First-principles data

InGaZnO4 quenched into the amorphous state at 3 K ps⁻¹, O atom (bonded to 1 In, 1 Ga and 1 Zn; to 2 In, 1 Ga and 1 Zn without the defect; 2.50 Å from the defect) at an O vacancy (charge +2; the missing O was bonded to 1 In, 1 Ga and 2 Zn; nearest metals Zn at 1.8 Å, Zn at 1.8 Å, Ga at 2.7 Å, In at 3.0 Å and Zn at 3.0 Å)
functional: r2SCAN
remark: not checked against measurements; a learned potential made the glass; includes a lasting rearrangement of the glass; without the cell's charged background, about 0.2 eV higher per unit of positive charge; with the core hole its sign may differ
initial-state O 1s binding-energy shift (relative to its element's mean in the defect-free film): 0.25 eV
initial-state O 1s binding-energy shift (relative to the same atom without the defect): 0.21 eV